First-principles data

According to DFT (PBEsol), a neutral silicon-site vacancy (next to 4 Si, 1 Ti and 3 V) in TiVSi4 [C2/m, #12] (36-atom cell, chemical potentials of the pure elements) (remark: doubtful: it relaxed to a cell whose proportions differ from the given one's by over 8%) has a formation energy E_f of 0.3 eV.